Computed values

When the surface reaction MoF2(ads) → MoF(ads) + F(ads) on the Mo/N-terminated (001) plane of β-Mo2N is calculated with r²SCAN+rVV10//rev-vdW-DF2 (remark: the same calculation in rev-vdW-DF2 missed its lab check), the activation energy (Ea) relative to the adsorbed reactant state is 0.76 eV.

When an O atom (bonded to 2 In and 2 Ga; 3.43 Å from the defect) at interstitial H (charge -1; as a hydroxyl; nearest metals In at 2.6 Å, In at 2.7 Å, In at 2.8 Å, In at 2.9 Å and In at 3.1 Å) in amorphous In-Ga oxide (In:Ga = 3:1) is calculated with HSE06 on r²SCAN geometries (remark: such values missed their lab check; a learned potential made the glass; it may ionize in a larger cell; metals trap two of the electrons, and in HSE06 such forms are almost never as stable as charge +1), the ¹⁷O QCC (C_Q) is 3.01 MHz.

We ran LC-ωPBE-D3(BJ)/SMD//B3LYP-D4 on Si-O bond breaking by F⁻ in the water-solvated Si(CH3)3-OH cluster model of a low-dielectric-constant organosilicate (microsolvated by 3 extra waters, 1 mol/L etchant, associative route) (remark: this method missed its lab check) and found that its free energy of activation ΔG_act (25 °C, max. rise from reactants or any prior minimum) is 105.7 kJ mol⁻¹ and its decadic logarithm of the Eyring–Polanyi rate per bond in s⁻¹ at 25 °C with etchant at 1 mol dm⁻³ is -5.7.

When the reaction [CH2O]* + HfCp(NMe2)3 → NMe2* + [CH2O]Hf(C5H5)(NMe2)2* (HfCp(NMe2)3 = (cyclopentadienyl)tris(dimethylamido)hafnium) at a full inhibitor layer of trimethoxy(propyl)silane (bound by Si(nPr)(OMe)3 → SiC5H13O2* + CH2O* + ½ H2; 2.0 per nm²) on bare W(110) surface (lateral cell area 1.48 nm², under 10 Pa of gas) is calculated with transition-state theory on rev-vdW-DF2//r²SCAN+rVV10 (remark: not checked against measurements; from a constrained structure, not a true saddle; the final products' energy is unknown; with estimated vibrations), the log10(r_net / s⁻¹) per site at 150 °C, competing reactions neglected is -34.0, the log10(r_net / s⁻¹) per site at 250 °C, competing reactions neglected is -28.9 and the log10(r_net / s⁻¹) per site at 350 °C, competing reactions neglected is -25.3.

When the reaction SiH2(g) + H* → SiH3* (insertion in a surface bond) at a surface Si atom on H-covered 4H-SiC(11-20) (1.07 nm² cell) is calculated with transition-state theory on RPBE//r²SCAN+rVV10 (remark: not checked against measurements; a structure isn't fully relaxed), the log₁₀ of the rate of crossing the barrier from the gas, per free site, in s⁻¹, at p = 1 Torr and T = 1100 °C is 3.6, the log₁₀ of the rate of crossing the barrier from the gas, per free site, in s⁻¹, at p = 1 Torr and T = 1350 °C is 3.5 and the log₁₀ of the rate of crossing the barrier from the gas, per free site, in s⁻¹, at p = 1 Torr and T = 1600 °C is 3.5.

When intact adsorbed SiMe2(NMe2)2 on Mo(110) slab with a p(2×1) array of O adatoms in threefold-coordinated hollows (½ monolayer) (coverage 0.89 × 10¹⁴ cm⁻²) is calculated with r²SCAN on r²SCAN+rVV10 geometries, the WF after adsorption is 3.94 eV.

When wurtzite-structure Al0.67Sc0.33N with 4.17% of its cation sites occupied by La (cell and ions relaxed to zero stress, one Al30Sc16La2N48 SQS cell, single ferroelectric domain) is calculated with DFT-LDA (remark: not checked against measurements), the e33 is 2.76 C/m², the e31 is -0.75 C/m², the e15 is -0.36 C/m² and the effective piezoelectric stress coefficient e31,f of a clamped film is -2.70 C/m².

We ran ωB97M-V/C-PCM//B3LYP-D4 on aq. HO2⁻ oxidation of SiF3-SiH3 (Si-Si bond, Si cluster model) (3 extra explicit H2O, [etchant] = 1 M, multistep oxidation pathway) (remark: this method missed its lab check; no saddle was found, so a constrained structure stands in for it) and found that its first transition-state free energy referenced to the reactants at infinite separation (silicon–oxygen bond formation, 25 °C) is 32.8 kJ mol⁻¹.

When P/RhAl(110) (Al–Rh-terminated surface) (1.3 P atoms per nm², energetically preferred site) is calculated with rev-vdW-DF2 (remark: this method missed its lab check on pure metals), the E_ads(P) vs. PH3(g) − 3/2 H2(g) (exothermic if < 0) is -0.76 eV.

When N on O's site in amorphous Ga-Zn oxide (Ga:Zn = 1:5) (charge -1, as a nitride ion, with N bonded to Zn at 1.88 Å, Zn at 1.89 Å, Zn at 1.94 Å, Zn at 1.96 Å) is calculated with r2SCAN meta-GGA (remark: a learned potential made the glass), the highest harmonic vibrational frequency of the defect atoms (host fixed) is 632 cm^-1 and the Bader charge q_Bader of that N is -1.46 e.

When the carbon interstitial in ceria (CeO2) is calculated with r2SCAN meta-GGA (remark: the spin is unsure; a lower state may be missing; this charge state isn't settled), the C site-projected magnetic moment inside the PAW augmentation sphere, defect charge +3 is 0.04 Bohr magnetons.

When an extra Al atom in amorphous silicon oxycarbide with 9% C and no H (charge +3, mean over cells' lowest sites) is calculated with r2SCAN meta-GGA (remark: the glass is a bond-switching model), the QB(Al) is 2.59 e and the total spin moment M_tot is 0 Bohr magnetons.

When fluorine-site arsenic in trigonal YOF is calculated with G₀W₀@r²SCAN + r²SCAN relaxation energies (remark: the host's gap may be too narrow; not converged with the cell's size; not checked against measurements), the ε(2+/1+) − Ev is 3.58 eV, the ε(1+/0) − Ev is 3.88 eV, the acceptor ionization energy (0/1-) is 4.47 eV and the ε(1-/2-) − Ev is 4.82 eV.

We ran HSE06-D3//r²SCAN+rVV10 on ZrCp(NMe2)3 adsorbed on Si(100)-(2×1), with one H on each dimer atom (undissociated, 0.85 molecules/nm²) (remark: not checked against measurements) and found that its Ead (negative values indicate attraction to the surface) is -0.82 eV.

We ran r2SCAN meta-GGA on oxygen-vacancy–hydrogen complex near the interface of an amorphous HfO2 film on amorphous In2O3 (d_int = 1.0 Å (in a-HfO2, from interface #1)) (remark: one site in one model; shallow levels aren't counted; the passivant doesn't stay bonded at the defect; a nearby site is lower; a lower state of another sort isn't counted; its depth differs with its charge) and found that its equilibrium charge state over the entire bandgap of amorphous In2O3 is 3 e.

When the reaction Ni(PF3)* → Ni* + PF3* on Al/Ni-terminated NiAl(110) is calculated with rev-vdW-DF2 (remark: this method missed its lab check; an earlier saddle may be higher; the saddle is mainly another motion than the bond's breaking), the activation energy (Ea) relative to the adsorbed reactant state is 0.79 eV.

When Ce:ZrO2 in the antipolar Pbca phase, 9.38 cation% Ce (fully relaxed Zr29Ce3O64 supercell, one special quasi-random structure) is calculated with DFT-LDA (remark: not checked against measurements), the total energy difference with respect to the polar Pca2_1 polymorph is -7.4 meV per formula unit.

When the reaction Mo(PhEt)2 → Mo(PhEt)* + PhEt (Mo(PhEt)2 = bis(ethylbenzene)molybdenum) on amorphous Ta2O5 with 4.7×10¹⁴ OH/cm² (lateral cell area 1.27 nm², under 10 Pa of gas) is calculated with transition-state theory on HSE06-D3(BJ)//r²SCAN+rVV10 (remark: r2SCAN+rVV10 missed its lab check on sticking probabilities; a lower path may exist; crowded by its periodic images; from a constrained structure, not a true saddle; one patch of a glass that a learned potential made; the slab has a lower form; with estimated vibrations), the lg(k/s⁻¹) for the reaction starting from the adsorbed state, 250 °C is -14.9.

We ran r²SCAN+rVV10 on Ga/Nb co-doped tetragonal ZrO2 (P42/nmc) with 6.25% Ga and 6.25% Nb on the cation sites (fully relaxed Zr28Ga2Nb2O64 supercell, one special quasi-random structure) and found that its cell volume per cation is 33.49 Å^3.

We ran r²SCAN on r²SCAN+rVV10 geometries on a surface Ru atom (bonded to 9 Ru, and to Cl and Ti of the adsorbate; 1.2 Å below the adsorbate-free surface's top heavy atom) beside intact adsorbed TiCl4 on Ru(0001) surface with a 1/4 ML p(2×2) oxygen adlayer in hcp hollow sites (coverage 0.99 × 10¹⁴ cm⁻²) (remark: partly dissociated, with a bond stretched by over 18%; at best metastable, as a reacted form is lower; a bond of the surface opens) and found that its ground-state q_Bader(Ru) is -0.01 e and its net Bader charge of the core-ionized ruthenium atom, core-hole charge included is -0.28 e.

We ran r²SCAN-D4//ωB97X-D3(BJ) on the reaction BHF(g) + e⁻ → BH(g) + F⁻(g) (remark: not checked against measurements) and found that its 0 K thermochemical threshold energy is 3.52 eV.

We ran ωB97M-V//r²SCAN+rVV10 on the etch step HCl(g) → Cl (on 1 Hf) + H (on 1 O) (HCl splitting its H-Cl bond, starting over Hf and O) on aminated (001) monoclinic HfO2 covered by 3.8 bridging NH2 and 3.8 bridging OH per square nanometre (surface area of 1.06 nm² per cell) (remark: not checked against measurements; the surface is metastable, as it has a lower form) and found that its ΔE_rxn (separated reactants → product) is -1.50 eV.

We ran PBEsol + Boltzmann transport on pristine Si-terminated (100) surface of MnP-type IrSi (terminated with the top layer 0.76 Å above the next ((Si)) layer, (1×1) surface cell) (remark: the same calculation in r2SCAN missed its lab check on pure metals) and found that its complement of the specularity parameter, 1 - p (0 for specular scattering) is 0.695, its resistivity size-effect coefficient per surface, Δρ × t, thick-film limit, average over current directions is 14.96 μΩ cm nm, its (ρ − ρ_bulk)·d per surface of a thick film, current parallel to [010] is 1.60 μΩ cm nm, its (ρ − ρ_bulk)·d per surface of a thick film, current parallel to [001] is 28.48 μΩ cm nm, its degree of diffuse electron scattering 1 - p without relaxation (0 when purely specular) is 0.755 and its surface-scattering contribution to the resistivity–thickness product per surface, thick-film limit, for fully diffuse scattering (p = 0) is 21.52 μΩ cm nm.

When O at an interstitial site in amorphous In-Ga oxide (In:Ga = 1:2 at. ratio) (at a site where it rests at charge 0 as a peroxide ion, with O bonded to Ga at 1.90 Å, Ga at 1.97 Å, and O bonded to In at 2.15 Å, In at 2.26 Å, Fermi level at the conduction band minimum, against ½O2) is calculated with DD-PBE0 (remark: a learned potential made the glass; not checked against measurements, and a related check on crystals missed; a single hole may be bound too weakly; one site in one model), the charged-state formation energy (q = -1) is -0.17 eV.

When C on Si's site next to P on Si's site in α-quartz SiO2 (P3221) (charge 0, spin 1/2, about C1 symmetry, nucleus: O with 2 Si at 1.60 Å, 2.89 Å from the atom with the most spin) is calculated with HSE06 hybrid DFT (remark: this charge is never the stable one), the integrated p spin density inside the atomic PAW sphere is 0.010 electrons.

We ran DD-r²SCAN on gallium-site iridium in GaN (total spin moment of 1 μB in the +1 charge state and 2 μB in the 0 charge state) (remark: such values missed their lab check) and found that its full width at half maximum of the emission band at 0 K for electron capture at charge +1 is 0.36 eV and its FWHM at 0 K of the luminescence from hole capture by a centre of charge 0 is 0.37 eV.

We ran RPBE on r²SCAN geometries on Al on Mo's site at the stacking fault on (110) in MoSi2 (I4/mmm) (with a shift of 1/4[1-11]) (remark: not checked against measurements) and found that its E_seg at the site nearest the fault plane, negative for binding is -0.120 eV.

We ran ωB97M-V/SMD//B3LYP-D4 on TS2 (aqueous Si–O cleavage by H2PO4⁻, Si(OSiH3)F2-OSiH3 cluster model of SiO2) (3 further explicit waters, etchant at 1 mol/L, associative path; at this point: Si-O forms) and found that its Wiberg bond index (WBI) for the Si-O bond to the departing group is 0.62, its IAO charge on the central Si atom is 1.93 e, its intrinsic atomic orbital (IAO) charge of the departing oxygen is -1.01 e and its Wiberg bond order of the Si–O bond being formed is 0.08.

When Mg on Ga's site in alpha-Ga2O3 (R-3c) is calculated with HSE06 hybrid DFT (remark: not checked against measurements), the highest stable defect charge state is 1 e and the lowest value of q among the stable charge states is -1 e.

When N substituting for O in a TaN(001)/monoclinic HfO2(001)/TaN(001) stack (distance to the outermost electrode plane 2.1 Å, interface 1, neighbours: 2 Hf, 1 Ta, sheet density 7.5×10¹³ cm⁻²) is calculated with DFT (PBEsol) (remark: one site in one model; includes a wider rearrangement of the stack; only its sign was checked against measurements), the change in electron barrier height, ΔΦB,n (positive = higher EWF) is -0.25 eV.

We ran rev-vdW-DF2 on Cu(CH3C(O)CHC(CH2)O)(acac) adsorbed on Al-terminated θ-CuAl2(001) (acac: acetylacetonate) (remark: the surface itself rearranges; a bond is so stretched that an adsorbate may be little more than its pieces) and found that its nearest surface Al distance from adsorbate Cu is 2.37 Å, its nearest surface Al distance from adsorbate C is 2.09 Å, its nearest surface Al distance from adsorbate O is 1.82 Å, its maximum C-C bond length within the adsorbate is 1.52 Å, its max. C-O bond length (adsorbate) is 1.52 Å and its intra-adsorbate Cu–O bond length is 2.09 Å.

We ran HSE06 on r²SCAN geometries on an In atom (bonded to 6 O at 2.11 to 2.24 Å) in In-Ga-Zn oxide (amorphous, 4:1:1 metal atomic ratio) (non-defective cell, melt-quench realization 1) (remark: such values missed their lab check, which had only other elements; a learned potential made the glass) and found that its C_Q(¹¹⁵In) is 132 MHz.